Computed values

Within r2SCAN, a (101̄0)-cut slab of SnTi₂ (thickness ~8 Å, Ga replacing the outermost Sn atoms) (remark: doubtful) is found to have a work function of 3.96 eV.

Within r²SCAN+SOC, a (100) slab of Bi₅Sn₂Sr₄ (P2/m) (16.0 Å slab) is found to have a work function of 4.04 eV.

Within LDA, a (110) slab of Ni₄Sc₅Mg (P4/mmm) (8.9 Å slab) is found to have a work function of 3.58 eV.

A (101) slab of Al₈Ag (I4/mmm) (10.9 Å slab) was studied in HSE06, where its work function equals 4.24 eV.

A (112̄0) slab of Al₃Ag₅ (R3m) (4.4 Å slab) was studied in HSE06 (remark: doubtful: the cells may differ in a second way, such as a distortion that only some of them made, so their differences needn't come from the stated change), where its work function equals 4.33 eV.

A (112̄0) slab of Nb₂C (P3̄m1) (6.2 Å slab) was studied in optB88-vdW, where its work function equals 3.18 eV.

Within r²SCAN+D3(BJ), a (100) slab of AlPt₂MgCa (I4̄m2) (12.3 Å slab) is found to have a work function of 3.64 eV.

Within r2SCAN, a (100) slab of Ir₂LaGeP (P4/nmm) (8.3 Å slab) is found to have a work function of 3.92 eV.